With r²SCAN, we obtain for a substitutional yttrium impurity at the aluminum site in AlN (aluminum nitride) (charge 0, atom: Al with 4 N at 1.89 to 1.95 Å, 4.9 Å from the defect) an Al Bader charge q (ground state) of 2.40 e and a Δq_Bader(Al) relative to the pristine bulk of 0.00 e.
Calculations on an extra Al atom in amorphous Y2O3 (charge +3, mean over cells) with r²SCAN (remark: a learned potential made the glass) yield a Bader charge of Al at the transition state of migration of 2.54 e, a transition-state total magnetic moment for migration of 0 μB, a d_NN(Al) at the migration transition state of 1.74 angstrom and a strain energy of the glass at the transition state of migration of 6.29 eV.
With r²SCAN on r²SCAN+rVV10 geometries, we obtain for an Al atom (in AlCl2; bonded to 2 Cl, and to 2 O of the surface) of reacted AlCl3 (split into AlCl2 (on O and Zr) and Cl (on Zr)) on bare monoclinic ZrO2(-111) (coverage 0.75 per nm²) (remark: other products may be lower) a ground-state QTAIM charge of Al of 2.43 e, an atoms-in-molecules (AIM) charge on Al with the core vacancy present and its charge counted of 2.73 e and a screening electrons gained by the adsorbate with the core hole (Bader count, which overstates charge transfer) of 0.34.
Calculations on a surface Al atom (bonded to 9 Al, and to O of the adsorbate; level with the adsorbate-free surface's top heavy atom; one of 3 alike) beside intact adsorbed OH on bare Al(111) (coverage 0.91 per nm²) with r²SCAN on r²SCAN+rVV10 geometries yield a ground-state QTAIM charge of Al of 0.32 e and an atoms-in-molecules (AIM) charge on Al with the core vacancy present and its charge counted of -0.95 e.
With r²SCAN, we obtain for a substitutional vanadium impurity at the aluminum site in corundum (aluminum oxide) (charge +2, atom: Al with 6 O at 1.81 to 2.09 Å, 2.9 Å from the defect) an Al Bader charge q (ground state) of 2.51 e and a Δq_Bader(Al) relative to the pristine bulk of 0.00 e.
With r²SCAN, we obtain for an extra Al atom in organosilicate glass (SiCOH), CH2 bridge fraction 25% (charge state 0, ground-state site in each structural model, averaged over models) (remark: the glass is a bond-switching model) a Bader charge of Al of 1.63 e and a total magnetisation of 1 μB.
Calculations on a surface Al atom (bonded to 6 Ru and 3 Al, and to F of the adsorbate; 0.1 Å above the adsorbate-free surface's top heavy atom) beside intact adsorbed TaF5 on clean RuAl(110) slab (surface coverage 1.00 nm⁻²) with r²SCAN on r²SCAN+rVV10 geometries yield a ground-state QTAIM charge of Al of 1.99 e and an atoms-in-molecules (AIM) charge on Al with the core vacancy present and its charge counted of 0.75 e.
Calculations on an extra Al atom in amorphous Al2SiO5 (charge +3, mean over cells' lowest sites) with r²SCAN (remark: a learned potential made the glass) yield a Bader charge of Al of 2.59 e and a total magnetisation of 0 μB.
Calculations on an Al atom (bonded to 1 O at 1.83 Å and 8 Ti at 2.67 to 3.16 Å; bonded to the added O; 4.1 Å into the electrode from the electrode's outer plane) at interstitial O (4.1 Å into the electrode from the electrode's outer plane) in a stack of monoclinic-phase HfO2(001) capacitor with Ti3AlC(001) electrodes with r²SCAN (remark: one small model of the interface; the stack's own moments are left out) yield a ground-state QTAIM charge of Al of -0.50 e.
With r²SCAN, we obtain for Al on Zn's site at the coherent twin boundary on (111) in ZnSe in F-43m (a rotation twin, charge +1) a Q_Bader(Al), site nearest the fault plane of 2.24 e, a d_min(Al–X) at the site nearest the fault plane, X = any neighboring atom of 2.417 angstrom, a Bader charge on Al in the bulk-like region far from the fault of 2.24 e and a shortest bond length of Al in the bulk-like region away from the fault of 2.415 angstrom.
With r²SCAN, we obtain for an added aluminum atom in sp²-hybridized amorphous BN (q = +1 e, averaged over the simulation cells) (remark: the glass is a bond-switching model) a Bader charge of Al at the start of migration of 2.42 e, a net spin moment at the start of migration of 0 μB, a closest-atom distance from Al at the starting site for migration of 1.83 angstrom and an elastic strain energy of the glass network at the start of migration of 2.69 eV.
With r²SCAN+rVV10, we obtain for one Al atom on free-standing monolayer 1H-MoS2 with two S vacancies, one in each face and as close as they can be, at 6% biaxial tension (where it lands) a Bader charge of Al of 1.16 e, a Hirshfeld spin moment of Al of 0.09 μB, a total magnetisation of 1 μB and a minimum Al–Mo distance of 2.49 angstrom.
With r²SCAN, we obtain for an extra Al atom in amorphous TiSi (relaxed from the largest voids, mean over sites) (remark: a learned potential made the glass) a net atomic charge of Al from Bader analysis, saddle point of the easiest hop of 0.94 e, a volume of the Bader basin of Al at the easiest hop's saddle of 11.0 Å3, a m_Al at the transition state (TS) of the lowest-barrier hop of 0.0 μB and a nearest-neighbor distance of Al at the saddle point of the lowest-barrier hop of 2.40 angstrom.
Calculations on an excess Al atom dissolved in OSG (SiCOH) with 1 methyl : 3 Si (q = 0 e, averaged over the simulation cells) with r²SCAN (remark: the glass is a bond-switching model) yield a Bader charge of Al at the start of migration of 2.21 e, a net spin moment at the start of migration of 1 μB, a closest-atom distance from Al at the starting site for migration of 1.70 angstrom and an elastic strain energy of the glass network at the start of migration of 9.63 eV.
With r²SCAN+rVV10, we obtain for single Al atom on suspended single-layer GaSe with one V_Se in the top face (relaxed adsorption geometry, approach from above) a Bader charge of Al of 0.77 e, a Hirshfeld spin moment of Al of 0.56 μB, a total magnetisation of 1 μB and a minimum Al–Ga distance of 2.49 angstrom.
Calculations on aluminum diffusion by exchange with a vacancy in Ti2CN in I4_1/amd, tetragonal (alloy with ordered site occupancy, diffusing atom at a Ti lattice site, forming a pair with a missing Ti atom) with r²SCAN yield a Bader charge on Al in the most stable configuration of 2.51 e, a m_Al, lowest-energy state of 0.0 μB, a ground-state relaxation volume of -3.2 Å3, a shortest Al–N interatomic distance in the most stable configuration of 1.99 angstrom and a shortest Al–C interatomic distance in the most stable configuration of 2.13 angstrom.
With r²SCAN, we obtain for an extra Al atom in amorphous In2O3 (charge +3, mean over cells' lowest sites) (remark: a learned potential made the glass) a Bader charge of Al of 2.57 e and a total magnetisation of 0 μB.
With r²SCAN, we obtain for a substitutional aluminum impurity at the vanadium site in VN (vanadium mononitride) in P-6m2, hexagonal (remark: a structure wasn't relaxed in its final electronic state) a Bader charge on Al of 2.47 e, an atomic magnetic moment of aluminum of 0.0 μB, a trace of the relaxation volume tensor of 0.9 Å3, a minimum Al-N distance of 2.06 angstrom and a minimum Al-V distance of 2.64 angstrom.
With r²SCAN+rVV10, we obtain for one Al atom on a freestanding ML h-BN membrane with a single B-site vacancy (V_B) (adatom at its binding site) a Bader charge of Al of 2.47 e, a Hirshfeld spin moment of Al of 0.00 μB, a total magnetisation of 0 μB and a minimum Al–N distance of 1.73 angstrom.
With r²SCAN, we obtain for aluminum diffusion by exchange with a vacancy in RuTi intermetallic in Pm-3m, cubic (replacing titanium, with a titanium-site vacancy as its partner) a Bader charge on Al in the most stable configuration of 1.86 e, a m_Al, lowest-energy state of 0.0 μB, a ground-state relaxation volume of -8.4 Å3, a shortest Al–Ru interatomic distance in the most stable configuration of 2.66 angstrom and a shortest Al–Ti interatomic distance in the most stable configuration of 3.01 angstrom.
Calculations on an Al atom (bonded to 5 O at 1.77 to 1.97 Å; 5.0 Å into the amorphous Al2O3 from the electrode's outer plane) in a stack of amorphous Al2O3 between Mo(110) electrodes with 6.2 more O per nm² with r²SCAN (remark: one small model of the interface; the stack has a lower, rebuilt form) yield a ground-state QTAIM charge of Al of 2.59 e and a number of screening electrons drawn onto the core-hole atom in states within roughly 1 eV of the Fermi energy of 0.01.
Calculations on an interstitial aluminum atom in tantalum nitride Ta5N6 in P6_3/mcm, hexagonal with r²SCAN yield a Bader charge on Al of 2.52 e, an atomic magnetic moment of aluminum of 0.0 μB, a trace of the relaxation volume tensor of 2.7 Å3 and a minimum Al-N distance of 2.04 angstrom.
Calculations on an Al atom (in C4H10Al; bonded to 2 C, and to 2 O of the surface) of reacted AlEt3 (split into C4H10Al (on O) and C2H5 (on Ga)) on a-InGaZnO4 (6.9 OH/nm²) (surface coverage 0.86 nm⁻²) with r²SCAN on r²SCAN+rVV10 geometries (remark: one small patch, and a learned potential made the glass; the surface is metastable, as it has a lower form; other products may be lower) yield a ground-state QTAIM charge of Al of 2.36 e, an atoms-in-molecules (AIM) charge on Al with the core vacancy present and its charge counted of 2.54 e and a screening electrons gained by the adsorbate with the core hole (Bader count, which overstates charge transfer) of 0.25.
Calculations on a surface Al atom (bonded to 6 Ni and 4 Al, and to C of the adsorbate; level with the adsorbate-free surface's top heavy atom; one of 2 alike) beside intact adsorbed CF on bare NiAl(110) (coverage 1.08 per nm²) with r²SCAN on r²SCAN+rVV10 geometries (remark: at best metastable, as a reacted form is lower) yield a ground-state QTAIM charge of Al of 1.70 e and an atoms-in-molecules (AIM) charge on Al with the core vacancy present and its charge counted of 0.30 e.
Calculations on an Al atom (in C2H5Al; bonded to C, and to 3 Si and 3 Co of the surface) of reacted AlEt3 (split into C2H5Al (on Co and Si) and 2 × C2H5 (on Si)) on uncovered (111) face of CoSi2 with a terminal silicon–cobalt–silicon trilayer (surface coverage 0.91 nm⁻²) with r²SCAN on r²SCAN+rVV10 geometries (remark: other products may be lower) yield a ground-state QTAIM charge of Al of 2.05 e, an atoms-in-molecules (AIM) charge on Al with the core vacancy present and its charge counted of 0.83 e and a screening electrons gained by the adsorbate with the core hole (Bader count, which overstates charge transfer) of 2.05.
With r²SCAN on r²SCAN+rVV10 geometries, we obtain for an Al atom (in C2H6Al; bonded to 2 C, and to Cl of the surface) of reacted AlMe3 (split into C2H6AlCl (with Cl from the slab, with no bond to the surface) and CH3 (on Si)) on (111) face of silicon whose topmost atoms each carry a single chlorine atom (surface coverage 0.87 nm⁻²) (remark: other products may be lower) a ground-state QTAIM charge of Al of 2.27 e, an atoms-in-molecules (AIM) charge on Al with the core vacancy present and its charge counted of 2.31 e and a screening electrons gained by the adsorbate with the core hole (Bader count, which overstates charge transfer) of 0.34.
With r²SCAN, we obtain for Al(i) diffusion in NiSi (nickel monosilicide) in Pnma, orthorhombic (lattice parameters b < a < c) a Bader charge on Al in the most stable configuration of 2.12 e, a m_Al, lowest-energy state of 0.0 μB, a ground-state relaxation volume of 20.4 Å3, a shortest Al–Ni interatomic distance in the most stable configuration of 2.37 angstrom and a shortest Al–Si interatomic distance in the most stable configuration of 2.45 angstrom.
Calculations on an interstitial Al atom in normal-density a-SiO2 generated by bond switching (q = 0 e, averaged over the simulation cells) with r²SCAN (remark: the glass is a bond-switching model) yield a Bader charge of Al at the transition state of migration of 1.80 e, a transition-state total magnetic moment for migration of 1 μB, a d_NN(Al) at the migration transition state of 1.71 angstrom and a strain energy of the glass at the transition state of migration of 8.29 eV.
With r²SCAN (VASP), we obtain for aluminum substituting for carbon at a double Shockley-type stacking fault on (0001), (6,2) in Zhdanov notation, in SiC (silicon carbide) in P6_3mc, hexagonal (polytype 4H, Zhdanov numbers along the outward normal of the Si face, net charge -1) a Q_Bader(Al), site nearest the fault plane of 1.9 e, a distance from Al on the site closest to the fault plane to its nearest Si neighbor of 2.178 angstrom, an off-center displacement of Al at the site closest to the fault plane of 0.01 angstrom, a Bader charge on Al in the bulk-like region far from the fault of 1.9 e, a shortest Al–Si bond length far from the fault of 2.175 angstrom and a distance of the Al atom from its ideal site in the bulk-like region far from the fault of 0.01 angstrom.
Calculations on Al on O's site in IrO2 in P42/mnm with r²SCAN yield a Bader charge on Al of 2.39 e, an atomic magnetic moment of aluminum of 0.0 μB, a trace of the relaxation volume tensor of 7.7 Å3 and a minimum Al-O distance of 1.81 angstrom.
Calculations on Al interstitial in a-Ir45Ta55 (geometry-optimized from the largest cavities, site average) with r²SCAN (remark: a learned potential made the glass) yield a Bader charge of Al at its equilibrium site of 1.64 e, a V_Bader(Al) at the energy minimum of 7.0 Å3, a μ(Al) at the equilibrium site of 0.0 μB and a distance from Al to its nearest neighbor at rest of 2.46 angstrom.
With r²SCAN, we obtain for a substitutional aluminum impurity at the zirconium site in ZrB2 (zirconium diboride) in P6/mmm, hexagonal a Bader charge on Al of 2.26 e, an atomic magnetic moment of aluminum of 0.0 μB, a trace of the relaxation volume tensor of -4.6 Å3, a minimum Al-B distance of 2.52 angstrom and a minimum Al-Zr distance of 3.14 angstrom.